formula & space group & method & magnetic moment per atom [Bohr magnetons per atom] \\
\hline
Nb2MoGe2 & No. 127 & DFT-r2SCAN & 0.00 \\
LaRePO & No. 129 & DFT-r2SCAN & 0.00 \\
sodium aluminum dioxide & No. 129 & DFT-r2SCAN & 0.00 \\
lithium gallium disulfide & No. 115 & DFT-r2SCAN & 0.00 \\
Ba5CdC12O12N12 & R-3 & r2SCAN+rVV10 & 0.00 \\
Zr3Se4 & Cmmm & DFT-PBEsol & 0.00 \\
Th2COCl2 & P-4m2 & DFT-r2SCAN & 0.00 \\
TiRh2 & No. 62 & DFT-r2SCAN & 0.00 \\
ThRuSi2 & No. 63 & DFT-r2SCAN & 0.00 \\
CuBC4N4 & P-43m & DFT-r2SCAN & 0.00 \\
inverse perovskite Ba3PbO & - & r2SCAN+rVV10 & 0.00 \\
lithium monoarsenide & No. 154 & r2SCAN+D4 & 0.00 \\
NaSrBiF6 & No. 143 & DFT-r2SCAN & 0.00 \\
Na11Hg2Cd2 & No. 35 & DFT-r2SCAN & 0.00 \\
Li2SnF4 & C2/m & DFT-r2SCAN & 0.00 \\
ThRh2Si2 & No. 139 & DFT-PBEsol & 0.00 \\